First-principles data

Calculations on the gas-phase reaction PH2(NEt2) → PH2 + NEt2 with PBE0-D3(BJ) yield a P-N distance to the leaving ligand in the reactant of 1.700 Å, a total Wiberg-Mayer bond order to the leaving ligand of 0.96, a relaxed force constant of the bond that breaks of 368 N/m, a Bader charge on the leaving ligand in the reactant of -0.68 e and an electronic dissociation energy to unrelaxed fragments of 291 kJ/mol.

With PBE0-D3(BJ), we obtain for the gas-phase reaction P(NHMe)3 → P(NHMe)2 + NHMe a P-N distance to the leaving ligand in the reactant of 1.725 Å, a total Wiberg-Mayer bond order to the leaving ligand of 0.86, a relaxed force constant of the bond that breaks of 348 N/m, a Bader charge on the leaving ligand in the reactant of -0.68 e and an electronic dissociation energy to unrelaxed fragments of 351 kJ/mol.

With PBE0-D3(BJ), we obtain for the gas-phase reaction PCl2(hmds) → PCl2 + hmds (hmds: bis(trimethylsilyl)amido) a P-N distance to the leaving ligand in the reactant of 1.660 Å, a total Wiberg-Mayer bond order to the leaving ligand of 1.05, a relaxed force constant of the bond that breaks of 431 N/m, a Bader charge on the leaving ligand in the reactant of -0.63 e and an electronic dissociation energy to unrelaxed fragments of 382 kJ/mol.